Computed values

Task: estimate the PBEsol+DMFT result for BiCoZr [No. 216] (under uniaxial strain of -2% in the [110] direction).
Answer: largest screened d-shell local moment in the paramagnetic phase 0.000 μB and maximum short-time (τ = 0) d-shell moment 1.353 μB

Task: estimate the PBEsol+DMFT result for Ni4Cu3 [R3] (on the lattice of Pt4Cu3).
Answer: largest screened d-shell local moment in the paramagnetic phase 0.531 μB, maximum short-time (τ = 0) d-shell moment 1.037 μB and quasiparticle mass enhancement 3.642

Task: estimate the PBEsol+DMFT result for vanadium phosphide [No. 194] (initial structure: wurtzite).
Answer: largest screened d-shell local moment in the paramagnetic phase 0.332 μB, maximum short-time (τ = 0) d-shell moment 1.892 μB and quasiparticle mass enhancement 1.391

Q: What does PBEsol+DMFT give for AlGaFe2 [No. 139]?
A: The largest screened d-shell local moment in the paramagnetic phase is 0.631 μB, the maximum short-time (τ = 0) d-shell moment is 1.766 μB and the quasiparticle mass enhancement is 1.792.